amorphous indium zinc gallium oxide (In0.55Zn0.39Ga0.06O1.305) | r2SCAN+rVV10 (remark: a learned potential made the glass; this method failed its lab check; its conductivities tend to be low) | thermal conductivity at room temperature from Allen-Feldman theory 0.770 W/m·K | 300 K thermal diffusivity 0.302 mm²/s
a-In0.57Mg0.3Al0.13Ox | r2SCAN+rVV10 (remark: a learned potential made the glass; this method failed its lab check; its conductivities tend to be low) | thermal conductivity at room temperature from Allen-Feldman theory 0.810 W/m·K | 300 K thermal diffusivity 0.322 mm²/s
amorphous hafnium strontium yttrium oxynitride (Hf0.52Sr0.39Y0.09O1.406N0.106) | r2SCAN+rVV10 (remark: a learned potential made the glass; this method failed its lab check; its conductivities tend to be low) | thermal conductivity at room temperature from Allen-Feldman theory 0.688 W/m·K | 300 K thermal diffusivity 0.311 mm²/s
a-Mg0.5Al0.4Si0.1Ox | r2SCAN+rVV10 (remark: a learned potential made the glass; this method failed its lab check; its conductivities tend to be low) | thermal conductivity at room temperature from Allen-Feldman theory 1.42 W/m·K | 300 K thermal diffusivity 0.572 mm²/s
a-BNH (atomic ratio B:N:H = 64:7:29, 2.025 g/cc) | r2SCAN+rVV10 (remark: a learned potential made the glass; this method failed its lab check; its conductivities tend to be low) | thermal conductivity at room temperature from Allen-Feldman theory 1.03 W/m·K | 300 K thermal diffusivity 0.426 mm²/s
a-HfTaOx (Hf:Ta = 83:17) | r2SCAN+rVV10 (remark: a learned potential made the glass; this method failed its lab check; its conductivities tend to be low) | thermal conductivity at room temperature from Allen-Feldman theory 0.814 W/m·K | 300 K thermal diffusivity 0.325 mm²/s
a-As–Te–S (12 at.% As, 50 at.% Te and 38 at.% S) | r2SCAN+rVV10 (remark: a learned potential made the glass; this method failed its lab check; its conductivities tend to be low) | thermal conductivity at room temperature from Allen-Feldman theory 0.140 W/m·K | 300 K thermal diffusivity 0.111 mm²/s
amorphous In66Hf28Zn6 oxide | r2SCAN+rVV10 (remark: a learned potential made the glass; this method failed its lab check; its conductivities tend to be low) | thermal conductivity at room temperature from Allen-Feldman theory 0.789 W/m·K | 300 K thermal diffusivity 0.316 mm²/s
a-Ge–Sb–Te (30 at.% Ge, 18 at.% Sb and 52 at.% Te) | r2SCAN+rVV10 (remark: a learned potential made the glass; this method failed its lab check; its conductivities tend to be low) | thermal conductivity at room temperature from Allen-Feldman theory 0.165 W/m·K | 300 K thermal diffusivity 0.132 mm²/s
a-Si4N (2.373 g/cc) | r2SCAN+rVV10 (remark: a learned potential made the glass; this method failed its lab check; its conductivities tend to be low) | thermal conductivity at room temperature from Allen-Feldman theory 0.767 W/m·K | 300 K thermal diffusivity 0.444 mm²/s
a-Zr0.69Mg0.31Ox | r2SCAN+rVV10 (remark: a learned potential made the glass; this method failed its lab check; its conductivities tend to be low) | thermal conductivity at room temperature from Allen-Feldman theory 1.09 W/m·K | 300 K thermal diffusivity 0.422 mm²/s
a-Ti0.72Nb0.28Ox | r2SCAN+rVV10 (remark: a learned potential made the glass; this method failed its lab check; its conductivities tend to be low) | thermal conductivity at room temperature from Allen-Feldman theory 1.03 W/m·K | 300 K thermal diffusivity 0.416 mm²/s
amorphous indium zinc tin oxide (In0.75Zn0.19Sn0.06O1.435) | r2SCAN+rVV10 (remark: a learned potential made the glass; this method failed its lab check; its conductivities tend to be low) | thermal conductivity at room temperature from Allen-Feldman theory 0.799 W/m·K | 300 K thermal diffusivity 0.316 mm²/s
amorphous C53Si47 at 2.406 g/cm³ | r2SCAN+rVV10 (remark: a learned potential made the glass; the glass is under strong stress; this method failed its lab check; its conductivities tend to be low) | thermal conductivity at room temperature from Allen-Feldman theory 1.12 W/m·K | 300 K thermal diffusivity 0.594 mm²/s
amorphous silicon aluminum zirconium strontium oxynitride (Si0.42Al0.23Zr0.23Sr0.12O0.81N0.637) | r2SCAN+rVV10 (remark: a learned potential made the glass; this method failed its lab check; its conductivities tend to be low) | thermal conductivity at room temperature from Allen-Feldman theory 0.853 W/m·K | 300 K thermal diffusivity 0.406 mm²/s
a-ZnGaOx (Zn:Ga = 80:20) | r2SCAN+rVV10 (remark: a learned potential made the glass; this method failed its lab check; its conductivities tend to be low) | thermal conductivity at room temperature from Allen-Feldman theory 0.759 W/m·K | 300 K thermal diffusivity 0.285 mm²/s
a-B–C (15 at.% B and 85 at.% C, 3.274 g/cc) | r2SCAN+rVV10 (remark: a learned potential made the glass; the glass is under strong stress; this method failed its lab check; its conductivities tend to be low) | thermal conductivity at room temperature from Allen-Feldman theory 2.37 W/m·K | 300 K thermal diffusivity 1.08 mm²/s
amorphous Ge47Ag17Te31Se5 | r2SCAN+rVV10 (remark: a learned potential made the glass; this method failed its lab check; its conductivities tend to be low) | thermal conductivity at room temperature from Allen-Feldman theory 0.198 W/m·K | 300 K thermal diffusivity 0.130 mm²/s
a-Al0.62Ti0.38Ox | r2SCAN+rVV10 (remark: a learned potential made the glass; this method failed its lab check; its conductivities tend to be low) | thermal conductivity at room temperature from Allen-Feldman theory 1.42 W/m·K | 300 K thermal diffusivity 0.542 mm²/s
a-Hf0.54Si0.24Al0.11Ti0.11Ox | r2SCAN+rVV10 (remark: a learned potential made the glass; this method failed its lab check; its conductivities tend to be low) | thermal conductivity at room temperature from Allen-Feldman theory 0.718 W/m·K | 300 K thermal diffusivity 0.310 mm²/s
a-Ga0.45In0.36Sn0.11Zn0.08Ox | r2SCAN+rVV10 (remark: a learned potential made the glass; this method failed its lab check; its conductivities tend to be low) | thermal conductivity at room temperature from Allen-Feldman theory 0.800 W/m·K | 300 K thermal diffusivity 0.314 mm²/s
a-Ga–Ge–Te (8 at.% Ga, 25 at.% Ge and 67 at.% Te) | r2SCAN+rVV10 (remark: a learned potential made the glass; this method failed its lab check; its conductivities tend to be low) | thermal conductivity at room temperature from Allen-Feldman theory 0.135 W/m·K | 300 K thermal diffusivity 0.113 mm²/s
amorphous zirconium hafnium oxynitride (Zr0.58Hf0.42O1.217N0.522) | r2SCAN+rVV10 (remark: a learned potential made the glass; this method failed its lab check; its conductivities tend to be low) | thermal conductivity at room temperature from Allen-Feldman theory 0.915 W/m·K | 300 K thermal diffusivity 0.366 mm²/s
a-GeAlOx (Ge:Al = 84:16) | r2SCAN+rVV10 (remark: a learned potential made the glass; this method failed its lab check; its conductivities tend to be low) | thermal conductivity at room temperature from Allen-Feldman theory 0.623 W/m·K | 300 K thermal diffusivity 0.324 mm²/s